Crystal, Symmetry, System, Method, Remark, Result
SnSiSSe₃, "P3m1, #156", -, DFT-PBE, -, hole conductivity effective mass (directional harmonic mean) 0.533 m₀
Ce3ZrO8, P4/mmm, -, DFT-r2SCAN, doubtful, hole conductivity effective mass (directional harmonic mean) 1.434 m₀
Sn₂GeSiO₈, "Cmmm, #65", -3% axial strain along [010] at fixed cross-section, DFT-PBEsol, -, hole conductivity effective mass (directional harmonic mean) 1.296 m₀; E_strain 15.44 meV atom⁻¹; uniaxial normal stress (compression negative) -16.06 GPa
InYN₂, "R-3m, #166", -, RPBE, -, hole conductivity effective mass (directional harmonic mean) 0.634 m₀
SnTiPb₂O₆, "I4/m, #87", -, DFT-PBEsol, doubtful, hole conductivity effective mass (directional harmonic mean) 0.902 m₀
HfZr2TiO8, Pm, -, PBE+U, -, hole conductivity effective mass (directional harmonic mean) 2.829 m₀
indium phosphate, "P3₁21, #152", -, MS2, doubtful, hole conductivity effective mass (directional harmonic mean) 3.486 m₀
GaSr₂SbO₆, "Fm-3m, #225", (110)-plane biaxial strain: +1%, rSCAN, doubtful, hole conductivity effective mass (directional harmonic mean) 0.998 m₀
ordered Mg₀.₂₅Zn₀.₇₅O, "Pmm2, #25", uniaxially strained by -0.8% along [100], DFT-PBE, doubtful, hole conductivity effective mass (directional harmonic mean) 0.607 m₀
CdZn₂Mg₃S₃Se₃, "P31m, #157", uniaxially strained by -1.2% along [0001], PBEsol+U, -, hole conductivity effective mass (directional harmonic mean) 0.369 m₀
tantala, "Cm, #8", -, DFT-PBEsol, -, hole conductivity effective mass (directional harmonic mean) 2.103 m₀
InBN2, P3m1, -, PW91, -, hole conductivity effective mass (directional harmonic mean) 0.346 m₀